Within r²SCAN, wolframite-type ScTaO4 (P2/c) (temperature: 300) is found to have a max. principal κL (300 K, BTE, r2SCAN) of 11.89 W/(m K), an average lattice thermal conductivity κL at 300 K without isotope scattering (Boltzmann transport equation, r2SCAN) of 9.44 W/(m K), a 4ph scattering rate Γ_4ph normalised by the total rate for heat-carrying modes at 300 K (BTE with r2SCAN force constants) of 3.3 %, a r2SCAN BTE mean free path Λ50 at 50% thermal conductivity accumulation at 300 K of 42.0 nm, a r2SCAN phonon thermal conductivity in the a direction at 300 K from Boltzmann transport theory of 9.71 W/(m K) and a κL along b at 300 K (r2SCAN, phonon BTE) of 6.74 W/(m K). Within r²SCAN, monoclinic indium antimonate (InSbO4) (P21/c) is found to have a max. principal κL (300 K, BTE, r2SCAN) of 26.03 W/(m K). hexagonal AlBF2O3Ra (P-62c) was studied in r²SCAN, where its max. principal κL (300 K, BTE, r2SCAN) equals 3.51 W/(m K). tetragonal Mg4CdSe5 (magnesium cadmium selenide) (I-4) (temperature: 300) was studied in r²SCAN, where its max. principal κL (300 K, BTE, r2SCAN) equals 8.26 W/(m K), its average lattice thermal conductivity κL at 300 K without isotope scattering (Boltzmann transport equation, r2SCAN) equals 8.23 W/(m K), its 4ph scattering rate Γ_4ph normalised by the total rate for heat-carrying modes at 300 K (BTE with r2SCAN force constants) equals 12.8 %, its r2SCAN BTE mean free path Λ50 at 50% thermal conductivity accumulation at 300 K equals 151.4 nm, its r2SCAN phonon thermal conductivity in the a direction at 300 K from Boltzmann transport theory equals 8.26 W/(m K) and its κL along b at 300 K (r2SCAN, phonon BTE) equals 8.26 W/(m K). monoclinic ScAl3N4 (scandium aluminum nitride) (Cm) was studied in r²SCAN, where its max. principal κL (300 K, BTE, r2SCAN) equals 108.72 W/(m K). Within r²SCAN, LaNbO4 (I41/a) is found to have a max. principal κL (300 K, BTE, r2SCAN) of 3.48 W/(m K). Within r2SCAN+rVV10, rhombohedral AlSiTe (R-3m) is found to have a max. principal κL (300 K, BTE, r2SCAN) of 31.46 W/(m K). trigonal AgPt2Se3 (silver platinum selenide) (P-3m1) was studied in r²SCAN, where its max. principal κL (300 K, BTE, r2SCAN) equals 2.77 W/(m K). Within r²SCAN, CuAlTeSe (Cc) is found to have a max. principal κL (300 K, BTE, r2SCAN) of 7.15 W/(m K) and a lattice thermal conductivity enhancement on isotopic purification at 300 K (r2SCAN) of 1.25 %. Ba2ZnN2 (I4/mmm) was studied in r²SCAN, where its max. principal κL (300 K, BTE, r2SCAN) equals 3.24 W/(m K). monoclinic scandium sesquioxide was studied in r²SCAN, where its max. principal κL (300 K, BTE, r2SCAN) equals 7.79 W/(m K). Within r²SCAN, tetragonal SSe4Zn5 (I-4) (temperature: 300) is found to have a max. principal κL (300 K, BTE, r2SCAN) of 15.87 W/(m K), an average lattice thermal conductivity κL at 300 K without isotope scattering (Boltzmann transport equation, r2SCAN) of 16.23 W/(m K), a 4ph scattering rate Γ_4ph normalised by the total rate for heat-carrying modes at 300 K (BTE with r2SCAN force constants) of 13.1 %, a r2SCAN BTE mean free path Λ50 at 50% thermal conductivity accumulation at 300 K of 254.4 nm, a r2SCAN phonon thermal conductivity in the a direction at 300 K from Boltzmann transport theory of 15.87 W/(m K) and a κL along b at 300 K (r2SCAN, phonon BTE) of 15.87 W/(m K). α-Ga4GeO8 (C2/m) was studied in r²SCAN, where its max. principal κL (300 K, BTE, r2SCAN) equals 22.60 W/(m K). zincblende gallium monophosphide (F-43m) (temperature: 300, grain: 1) was studied in r²SCAN, where its max. principal κL (300 K, BTE, r2SCAN) equals 101.93 W/(m K), its average lattice thermal conductivity κL at 300 K without isotope scattering (Boltzmann transport equation, r2SCAN) equals 112.82 W/(m K), its 4ph scattering rate Γ_4ph normalised by the total rate for heat-carrying modes at 300 K (BTE with r2SCAN force constants) equals 14.9 %, its r2SCAN BTE mean free path Λ50 at 50% thermal conductivity accumulation at 300 K equals 730.3 nm, its r2SCAN phonon thermal conductivity in the a direction at 300 K from Boltzmann transport theory equals 101.93 W/(m K) and its κL along b at 300 K (r2SCAN, phonon BTE) equals 101.93 W/(m K). When it is measured, the thermal conductivity is 110 W/(m K) (300 K). Within r²SCAN, monoclinic Ge3Mg2O8 (C2/m) is found to have a max. principal κL (300 K, BTE, r2SCAN) of 24.61 W/(m K). Within r²SCAN, cubic TaOsSb (tantalum osmium antimonide) (F-43m) is found to have a max. principal κL (300 K, BTE, r2SCAN) of 26.13 W/(m K). Within r²SCAN, orthorhombic GeNaO4Tm (Pnma) is found to have a max. principal κL (300 K, BTE, r2SCAN) of 6.48 W/(m K). Within r²SCAN, trigonal GaO3Si (P-31m) is found to have a max. principal κL (300 K, BTE, r2SCAN) of 49.65 W/(m K). Within r2SCAN+rVV10, 2H-moly disulfide is found to have a max. principal κL (300 K, BTE, r2SCAN) of 99.57 W/(m K). tetragonal In2Se2Te (I41md) was studied in r2SCAN+rVV10, where its max. principal κL (300 K, BTE, r2SCAN) equals 1.23 W/(m K). Within r²SCAN, rhombohedral calcium tellurite (CaTeO3) (R-3) is found to have a max. principal κL (300 K, BTE, r2SCAN) of 2.01 W/(m K). Within r²SCAN, RbZnAuS2 (Cmme) is found to have a max. principal κL (300 K, BTE, r2SCAN) of 1.22 W/(m K). Within r²SCAN, tetragonal BeCdP4Si2 (I-4) is found to have a max. principal κL (300 K, BTE, r2SCAN) of 20.57 W/(m K). Within r²SCAN, orthorhombic Na2CuP (sodium copper phosphide) (Cmcm) is found to have a max. principal κL (300 K, BTE, r2SCAN) of 3.93 W/(m K).